## LiLa2FeO6 (R-3), F substituting for O, 1 in 24
HSE06 results
remark: not the ground state; doubtful
calculated widest band gap in the vicinity of the Fermi level: 1.818 eV

## La$_8$Sb$_5$Te (I-4), neutral vacancy on the Sb sublattice (site 2 of 2), 28-atom simulation cell, with respect to the elemental phases
PET-OMAD-S (machine-learned potential) results
formation energy: 2.80 eV

## Fe3Co2Ni (P4mm)
PET-OMat-S (machine-learned potential) results
remark: without LO-TO splitting
top zone-centre optical mode: 298 cm-1

## tetragonal LiRbCl₂ (P4/nmm, tetragonal), neutral Cl interstitial (Clᵢ), supercell size: 32 atoms
PBEsol results
total magnetization of the cell: 1 Bohr magnetons
maximum atom-resolved spin moment: 0.467 Bohr magnetons

## chalcopyrite silver gallium telluride, Co dopant on a Ga site, 1 out of 8
PBEsol results
calculated electronic gap between occupied and empty levels: 0.000 eV

## (001)-oriented O$_4$SnZr surface (C2/c), 5.7 Å slab
LDA results
remark: doubtful: it includes the strain energy of another functional's geometry
surface energy γ: 1.84 J m-2

## CrF$_6$InSn (P3)
rev-vdW-DF2 results
ΔE$_f$: -2.39 eV/atom

## (100)-oriented Ge$_2$La$_2$Sc surface (P4/mbm), 11.2 Å slab
PBEsol results
work function: 2.58 eV

## Fr2CuF6 (Fm-3m), Zn substituting for Cu, 1 in 4
r2SCAN results
remark: doubtful: the cells may differ in a second way, such as a distortion that only some of them made, so their differences needn't come from the stated change
density of states within about 0.4 eV of the Fermi energy: 0.262 states/eV per atom
spin polarisation of the electronic states near the Fermi level: 96.01 %

## AgAu$_3$Pd$_4$V$_4$ (C2)
r2SCAN results
total magnetic moment per atom: 0.44 μB per atom

## La3Rh2NiSn3 (P-62m), (10-10) surface, 6.5 Å film
HSE06 results
density of states within about 0.2 eV of the Fermi energy: 0.331 states/eV per atom

## (010)-oriented Au$_4$La$_3$Sn$_2$ surface (C2/m), 7.0 Å slab
HSE03 results
work function: 3.68 eV

## tetragonal scheelite bismuth vanadate, Y dopant on a vanadium site, with 12.5% yttrium
r2SCAN results
remark: doubtful
calculated widest band gap in the vicinity of the Fermi level: 1.147 eV

## ZrTe, neutral Te vacancy in a sheet, 36-atom cell
r2SCAN results
remark: doubtful
total magnetization of the cell: 0.000 Bohr magnetons

## SeSn$_2$Te$_2$ (R-3m), two-dimensional (2D) nanosheet, 2-layer stack
rVV10 results
calculated VBM–CBM gap: 0.00 eV

## Pd$_{12}$S$_2$SeTe (Imm2)
SOGGA results
density of states within about 0.4 eV of the Fermi energy: 0.626 states/eV per atom